DD-RSH-CAM predicts that interstitial P in ScAl7N8 (space group Cm) (an ordered alloy) (remark: a lower state may be missing; the guest may have taken a host atom's site; this method missed its lab check) has an E(−/3−) - E_VBM of 5.54 eV and an E_CBM - E(−/3−) of 0.47 eV.
LDA predicts that wurtzite ZnO with Li on 16.7% of the cation sites and Y on 16.7% of the cation sites (stress-free, one quasi-random Zn32Li8Y8O48 cell) (remark: not checked against measurements) has an a lattice parameter of 3.289 Å and a c-axis lattice parameter of 5.022 Å.
ωB97M-V/SMD//B3LYP-D4 predicts that the aqueous Si(OSiH3)F2-OSiH3 + H2F3⁻ reaction (Si–O cleavage, SiO2 cluster model) (3 added explicit waters, c(etchant) = 1 mol/L, along the associative path) (remark: this method missed its lab check) has an in vacuo electronic energy contribution to the free energy of activation at 25 °C of -75.3 kJ mol⁻¹, a solvation contribution to the Gibbs free energy of activation (implicit solvent, 25 °C) of 37.0 kJ mol⁻¹, a zero-point energy contribution to the Gibbs free energy of activation at 25 °C of 8.1 kJ mol⁻¹, a thermal enthalpy component of the free energy barrier at 25 °C of -3.1 kJ mol⁻¹ and an entropy term (-TΔS) of the free energy barrier at 25 °C of 65.6 kJ mol⁻¹.
r2SCAN + Boltzmann transport with a constant relaxation time predicts that K (space group Im-3m) (r2SCAN structure) (remark: this method missed its lab check on Hall coefficients for a constant mean free path) has an initial slope dρ_H/dB of the ordinary Hall resistivity at 295 K (negative if electron-like) of -4.78 ×10⁻¹⁰ m³/C.
PBEsol predicts that diffusion of the Si self-interstitial along the (114)[1-10] symmetric tilt grain boundary in C11b MoSi2 (remark: not checked against measurements) has a migration barrier along [1-10] of 0.28 eV, a migration barrier along [22-1] of 1.55 eV, a migration barrier along the easiest direction, referenced to bulk of -0.13 eV and a migration barrier in the easiest direction minus the bulk's, plus the segregation energy of -3.93 eV.
r2SCAN predicts that Cu at the Σ9 (221)[1-10] symmetric tilt grain boundary in bcc Mo (one solute atom per 0.89 nm²) (remark: this method missed its lab check) has a lowest segregation energy, referenced to a substitutional site in bulk Mo (negative values favour segregation) of -1.52 eV.
ωB97M-V/SMD//B3LYP-D4 gives the Si-Cl cleavage reaction between the HF2⁻ anion and halogen-etched silicon in aqueous media (cluster model: SiH(SiH3)2-Cl) (3 added explicit waters, c(etchant) = 1 mol/L, along the associative path) (remark: this method missed its lab check; no saddle was found, so a constrained structure stands in for it) a Gibbs free energy of the first transition state (Si-F bond formation and H transfer) relative to the separated reactants at 25 °C of 27.5 kJ mol⁻¹ and a ΔG of TS2 vs. separated reactants (Si–Cl cleavage, 25 °C) of 26.0 kJ mol⁻¹.
rev-vdW-DF2//r2SCAN+rVV10 gives the reaction In(Me2amd)* + H(Me2amd)(g) → In(Me2amd)2* + H* (on O) (Me2amd = N,N'-dimethylacetamidinate) at a top In atom (originally bonded to 5 O) on bare (111) facet of bixbyite-structured In2O3 (surface area of 1.78 nm² per cell) (remark: not checked against measurements; a state may be metastable) a reaction energy of ligand uptake of -0.13 eV.
r2SCAN gives a Zn atom (bonded to 4 O; 3.56 Å from the defect) at an O vacancy holding one H (charge -1; as H on metal; the missing O was bonded to 2 In, 1 Ga and 1 Zn; nearest metals Zn at 1.9 Å, Ga at 2.0 Å, In at 2.6 Å, In at 2.8 Å and Ga at 3.2 Å) in low-density a-InGaZnO4 model with ρ = 5.53 g·cm⁻³ (remark: not checked against measurements; a learned potential made the glass; metals trap two of the electrons, and in HSE06 such forms are almost never as stable as charge +1; without the cell's charged background, about 0.2 eV higher per unit of positive charge; with the core hole its sign may differ) an initial-state chemical shift of the Zn 1s binding energy from its mean in the defect-free film of 0.03 eV and an initial-state Zn 1s core-level binding energy shift relative to the same atom in the defect-free structure of 0.05 eV.
optB88-vdW//rev-vdW-DF2 predicts that Ti(C6H6)2 on Si-precovered (15.4 nm⁻²), Si-terminated C54-TiSi2(111) (in-plane cell area 1.82 nm²) (remark: the same calculation in rev-vdW-DF2 missed its lab check on clean surfaces; the surface itself rearranges; the layer is metastable) has an E_ads (negative if bound) of -1.69 eV and a shift in adsorption energy vs. the clean surface (positive if weaker) of -0.53 eV.
RPBE gives the Σ51 (117)[1-10] symmetric tilt grain boundary in CsCl-type RhAl (remark: not checked against measurements) a grain boundary formation energy of 1.124 J m-2.
PBE0-D3(BJ)//ωB97X-D3(BJ) predicts that gaseous BO2⁺ (triplet, cation of: boron dioxide) (remark: the singlet is spin-contaminated, so the true gap is probably about twice this) has an electronic energy difference (singlet minus triplet) of 0.23 eV.
harmonic transition-state theory on r2SCAN+rVV10//rev-vdW-DF2 predicts that *CH3Br → *CH3 + *Br on NbSi2(10-12) (Si-terminated) (remark: the same calculation in rev-vdW-DF2 missed its lab check on barriers) has a base-10 logarithm of the forward reaction rate constant in s⁻¹ at 200 °C of 5.5, a base-10 logarithm of the forward reaction rate constant in s⁻¹ at 300 °C of 6.8, a base-10 logarithm of the forward reaction rate constant in s⁻¹ at 400 °C of 7.8, a log10(k_rev/s⁻¹) at 300 °C, per site at unit coverages of -11.2 and a log10 of the reactive sticking probability at 300 °C of -3.9.
ωB97M-V/SMD//B3LYP-D4 predicts that the first transition state in the aqueous cleavage of the Si-Si bond of SiH(OH)-SiH2 in the ring SiH(OH)(SiH2)4 (a cluster model of amorphous silicon) by HF (3 further explicit waters, etchant at 1 mol/L, associative path; at this point: Si-F forms and 2 H transfers) has a Wiberg index of the scissile Si–Si bond to the leaving group of 0.82, an intrinsic atomic orbital (IAO) charge on the Si center of 0.88 e, an IAO-derived partial atomic charge on the Si being displaced of 0.06 e and a bond order (Wiberg) of the nascent Si–F bond of 0.30.
B3LYP-D4/C-PCM gives the aqueous cleavage of the Si-N bond of Si(CH3)3-NHSiH3 (a cluster model of SiCN) by water (3 further explicit waters, in pure water, direct path with no adduct) (remark: this method missed its lab check; ωB97M-V's Si-N barriers are far below those from measured etch rates) a free-energy increase ΔG at 25 °C between the two states identified by ωB97M-V as setting the barrier of 121.2 kJ mol⁻¹.
LC-ωPBE-D3(BJ)/SMD//B3LYP-D4 gives Si-O bond breaking by F⁻ (aqueous, SiO_xN_y cluster model Si(NHSiH3)(OSiH3)(OH)-OSiH3) (3 added explicit waters, c(etchant) = 1 mol/L, along the associative path) (remark: this method missed its lab check) a Δ‡G at 25 °C (greatest increase from the reactants or any preceding local minimum) of 78.1 kJ mol⁻¹ and a log10(k_Eyring/s⁻¹) per bond at 25 °C with 1 mol/L etchant of -0.9.